Simulation summary

We ran DFT-HSE06 on ZnAl2Cl8 (C2/m) and found that its calculated band gap Eg is 5.82 eV.